Calculated properties

Q: What does LDA give for trigonal GaInAsBi [P3m1]?
A: The volume is 29.0 Å^3/atom.

Task: estimate the PW91 result for cubic CsK$_{3}$ [Fm$\bar{3}$m].
Answer: lowest zone-centre optic mode frequency (negative when imaginary) 45.52 cm⁻¹

Task: estimate the PBE result for hexagonal HgS [P6$_{3}$/mmc].
Answer: electronic density of states near the Fermi level (within about 0.2 eV) 0.220 states/eV per atom and mean Fermi speed 4.169 10⁵ m/s

Q: What does PBEsol give for trigonal PdCo$_{2}$ [P$\bar{3}$m1]?
A: The enthalpy of formation is 0.09 eV atom⁻¹.

Task: estimate the PBEsol result for tetragonal HfZrO$_{4}$ [P$\bar{4}$m2] (+1.5% biaxial strain in the (001) plane, other dimensions held).
Answer: elastic strain energy 8.721 meV per atom and half-trace of the in-plane stress tensor (compression negative) 8.737 GPa

Q: What does PBEsol give for rhombohedral InGa$_{3}$P$_{4}$ [R3m] (+0.8% biaxial strain in the (11-20) plane)?
A: The out-of-plane strain normal to (11$\bar{2}$0) is -0.461 %.

Q: What does r2SCAN give for Cu2ZnSnSe4 [I-42m] (+2.4% biaxial strain in the (001) plane)?
A: The elastic strain energy is 5.717 meV per atom and the half-trace of the in-plane stress tensor (compression negative) is 1.645 GPa.

Q: What does PBE+D3(BJ) give for trigonal Zn$_{2}$NCl [P3m1]?
A: The density ρ is 4.534 g/cc, the mean distance to the closest neighbouring atom is 2.052 Å, the cell length a is 3.439 Å, the cell length c is 6.444 Å and the average distance from the Cl site to its 3 nearest neighbors is 2.440 Å.

Q: What does rVV10 give for monoclinic SbNiS$_{3}$ [C2/m] (at 4.5 GPa)?
A: The electronic density of states near the Fermi level (within about 0.2 eV) is 0.447 states/eV per atom.

Task: estimate the PET-MAD-S 1.6 (machine-learned potential) result for monoclinic KLaC$_{2}$O$_{6}$ [Cm] (-1.5% biaxial strain in the (001) plane).
Answer: volume 13.2 Å^3/atom

Task: estimate the PET-MAD-S 1.6 (machine-learned potential) result for WTi3Si4 [Pmm2] (-4.5% uniaxial strain along [001], other dimensions held).
Answer: elastic strain energy 18.51 meV per atom and axial stress under uniaxial loading (tensile positive) -9.368 GPa

Task: estimate the vdW-DF-C09 result for cubic WO$_{3}$ (-3% uniaxial strain along [110], other dimensions held) (remark: without LO-TO splitting).
Answer: ω$_{max}$(Γ) 694 cm⁻¹

Q: What does r2SCAN give for rhombohedral Al$_{2}$O$_{3}$ [R3m] (remark: doubtful: it includes the strain energy of another functional's geometry)?
A: The ΔE relative to C2/m is 86.25 meV per atom.

Task: estimate the PBEsol result for tetragonal Mn$_{2}$AuSi [P4/mmm].
Answer: calculated E$_{g}$ 0.00 eV

Q: What does BLYP give for tetragonal Li$_{2}$NbSe$_{2}$ [P$\bar{4}$m2] (+2.4% biaxial strain in the (001) plane, other dimensions held)?
A: The electronic density of states near the Fermi level (within about 0.2 eV) is 0.962 states/eV per atom, the elastic strain energy is 6.174 meV per atom and the half-trace of the in-plane stress tensor (compression negative) is 1.804 GPa.

Q: What does PBEsol give for GaAlPAs [R3m]?
A: The hole effective mass m$_{h}$* harmonically averaged over directions is 0.222 m0.